| Formula | Symmetry | Case | Functional | Remark | Result |
|---|---|---|---|---|---|
| unmodified tungsten (110) | - | ordered monolayer of C6H6O (R-OH → RO* + ½ H2, R = phenyl), 3.54 molecules/nm², 1 per cell | optB88-vdW on rev-vdW-DF2 geometries | not checked against measurements | reaction energy per molecule (from the uncoated surface and the gas, negative if favourable) -1.79 eV |
| wurtzite AlN | P63mc | C on N's site next to Hf on Al's site, charge -1, spin 1/2, about Cs symmetry, nucleus: C with 3 Al at 1.90 to 1.91 Å and 1 Hf at 2.05 Å, part of the defect, 2.05 Å from the atom with the most spin | hybrid DFT (HSE06) | rough, as it's sensitive to the k-mesh | principal ¹³C hyperfine value (smallest in size) 4.71 MHz; principal ¹³C hyperfine value (middle in size) 5.82 MHz; principal ¹³C hyperfine value (largest in size) 8.29 MHz; core-polarization part of the isotropic ¹³C hyperfine coupling 0.07 MHz |
| β-trisilicon tetranitride | - | Hf–Si defect pair (Hf_Si–Si_N), global-minimum configuration found for each charge state | hybrid DFT (HSE06) | the pair may not be bound; not checked against measurements | transition level above valence band (-1/-2) 4.65 eV; pressure coefficient of the transition level's height above the valence band (-1/-2) 2 meV/GPa; pressure coefficient of the transition level's depth below the conduction band (-1/-2) 12 meV/GPa |
| non-crystalline In-Zn oxide of metal composition In:Zn = 5:1 | - | Zn atom (neighbours O at 1.91, 1.97, 1.97 and 2.01 Å; nearest metal In at 3.01 Å), undefected host, quenched structure no. 5 | DFT (r2SCAN) | not checked against measurements; a learned potential made the glass | initial-state Zn 1s binding-energy shift (relative to its element's mean in the defect-free film) -0.12 eV |
| F adsorbed on clean GaAs(110), coverage 22.2 nm⁻² | - | removal of one surface atom as AsF3(g), in-plane supercell area: 1.35 nm2 | RPBE//r2SCAN+rVV10 | not checked against measurements; a rebuilt layer, which a real surface needn't reach; an upper bound | removal energy (at the easiest site found, with any ligands taken from the surface) 0.38 eV |
| gaseous FeO(OH)2 | - | name: dihydroxooxoiron | binary-encounter-Bethe (BEB) theory on G0W0 levels//ωB97X-D3(BJ) | not checked against measurements | peak total electron-impact ionization cross section 9.13 Å²; electron energy at the peak of the ionization cross section 102 eV |
| As vacancy with added H near the Al2O3/Ga-terminated GaAs(001) interface | - | 1.7 Å into the GaAs from interface 1, its upper cation-terminated (001) face against Al2O3 | hybrid DFT (HSE06) | one site in one model; the passivant doesn't stay bonded at the defect; its depth differs with its charge | net spin moment (charge state 0) 0.00 μB; length of the H atom's shortest bond, to O (charge state 0) 1.006 Å; intrinsic atomic orbital (IAO) charge of the H atom (charge state 0) 0.39 e |
| the reaction Ru(dmpd)2* → Ru(dmpd)* + dmpd* on Ru(0001) precovered with 7.5 O per nm² | - | 1.59 nm² cell, dmpd: 2,4-dimethylpentadienyl | harmonic transition-state theory on r2SCAN+rVV10//rev-vdW-DF2 | the same calculation in rev-vdW-DF2 missed its lab check on clean surfaces' barriers; the barrier may be far too high, as the path may not begin at the reactant's lowest pose; any barrier to entering the layer is left out; DFT didn't follow the whole path; the saddle is mainly another motion than the bond's breaking; may be too fast, as any rise to the separated fragments isn't counted | log10 of the reaction probability per collision from the gas (300 °C, if the layer doesn't block it) 0.0 |
| cassiterite (tin(IV) oxide) | - | substitutional Cr on the Sn site, net magnetization 2 μB (q = 0), 3 μB (q = -1) | HISS | such values missed their lab check | emission width at 0 K (electron capture at charge 0) 0.62 eV; emission width at 0 K (hole capture at charge -1) 0.59 eV |
| Ti diffusion along the coincidence interface of Mo(110) with Si-terminated 3C-SiC(111) | - | surface cell ratio 6:5, misorientation 19.5°, ε1 = 2.3% and ε2 = 0.2% in SiC | RPBE | the same calculation in r2SCAN missed its lab check; an idealized interface | energy of the substitutional Ti above the most stable state of Ti there 0.00 eV; energy of the Ti interstitial or interstitialcy above the most stable state of Ti there 1.69 eV |
| a Ga vacancy near the interface of pseudomorphic Al0.5Ga0.5N on GaN(0001) | - | 3.6 Å into the GaN from interface 1, the Ga face, (0001), of GaN against Al0.5Ga0.5N, at a site bonded to 4 N, Fermi level at the VBM of GaN, against α-Ga | DFT (r2SCAN) | one site in one model; not checked against measurements | formation energy (charge 0) 7.44 eV; formation energy (charge -1) 8.37 eV; formation energy (charge -2) 9.70 eV; formation energy (charge -3) 11.44 eV |
| alpha-quartz SiO2 | P3221 | Ga on Si's site next to interstitial Na, charge +1, spin 1/2, about C1 symmetry, nucleus: O with 1 Si at 1.70 Å and 1 Ga at 1.97 Å, with the most spin | PBEsol on HSE06 geometries | HSE06, which gave the structure, may spread the hole too far | isotropic ¹⁷O hyperfine coupling a -20.6 MHz; axial ¹⁷O hyperfine coupling b (A∥ = a + 2b) -82.5 MHz; quadrupole coupling eQVzz/h of ¹⁷O -7.05 MHz; net spin on the atom (in its Voronoi cell) 0.553 electrons |
| single niobium adatom at the B-type step edge, with its triangular microfacet, on gold (111) | - | - | transition-state theory on PBEsol with r2SCAN+rVV10's prefactor | the same calculation in r2SCAN+rVV10 missed its lab check on barriers | rate per path of hopping on the terrace (25 °C) 8e+09 s⁻¹; rate per path of hopping on the terrace (100 °C) 2.5e+10 s⁻¹; rate per path of hopping on the terrace (250 °C) 9.3e+10 s⁻¹ |
| antiferrodistortive strontium titanium trioxide | - | substitutional Ag on the Ti site, charge -1, spin 1, about C1 symmetry, nucleus: O with 2 Ti at 1.93 to 1.98 Å and 2 Sr at 2.61 to 2.67 Å, 5.85 Å from the atom with the most spin, mean of 2 alike | DD-PBE0 on HSE06 geometries | some of the distortion may be the host's own | isotropic ¹⁷O hyperfine coupling a -2.83 MHz; axial ¹⁷O hyperfine coupling b (A∥ = a + 2b) -1.03 MHz; quadrupole coupling eQVzz/h of ¹⁷O -0.98 MHz; net spin on the atom (in its Voronoi cell) 0.012 electrons |
| balanced reaction 5 MoOCl4 + 8 SiH4 → Mo5Si3 + 5 SiCl4 + 11 H2 + 5 H2O (solid Mo5Si3, all other species gaseous) | - | - | r2SCAN+rVV10//rev-vdW-DF2 | this method missed its lab check, putting depositions too far uphill | electronic reaction energy -17.01 eV; reaction free energy with each gas at 1 bar (200 °C) -20.41 eV; reaction free energy with each gas at 1 bar (300 °C) -21.20 eV; reaction free energy with each gas at 1 bar (400 °C) -22.01 eV |
| amorphous In-Ga-Zn-O (In:Ga:Zn = 4:1:1) | - | O atom (neighbours In at 2.18 Å (which has 5 O), In at 2.26 Å (5 O), In at 2.31 Å (6 O), In at 2.35 Å (5 O); 2.15 Å from the defect) at an O vacancy (charge +2; the missing O was bonded to 2 In and 1 Zn; nearest metals Zn at 1.9 Å, In at 1.9 Å, In at 2.3 Å, In at 3.1 Å and In at 3.2 Å), 1 eV broadening, energies calibrated against the measured ZnO peak | r2SCAN with half a core hole | such values missed their lab check; a learned potential made the glass | onset of the O K-edge absorption (where the cross-section reaches 0.25 Mb) 530.72 eV; centroid of the O K-edge absorption (over 528 to 548 eV) 537.91 eV; peak energy of the O K-edge absorption (1st of 3 peaks) 532.5 eV; peak energy of the O K-edge absorption (2nd of 3 peaks) 539.6 eV; peak energy of the O K-edge absorption (3rd of 3 peaks) 544.8 eV |